Formula, Symmetry, Case, Theory, CQ(⁹¹Zr) [MHz], Spin density integrated over the atom's Voronoi cell [electrons]
monoclinic ZrO2, P21/c, "Al on Zr's site next to N on O's site, charge +3, spin 1/2, on the O site with 3 Zr at a mean 2.09 Å, about C1 symmetry, nucleus: Zr with 6 O at 2.01 to 2.28 Å and 1 N at 2.86 Å, 2.86 Å from the atom with the most spin", PBEsol on HSE06 geometries, 55.9, 0.023
β-Ga2O3, C2/m, "Be on Ga's site next to Zr on Ga's site, charge +1, spin 1/2, on the Ga site with 4 O at a mean 1.84 Å and the Ga site with 6 O at a mean 2.00 Å, about C1 symmetry, nucleus: Zr with 6 O at 2.02 to 2.16 Å, part of the defect, 4.69 Å from the atom with the most spin", PBEsol on HSE06 geometries, -28.8, 0.000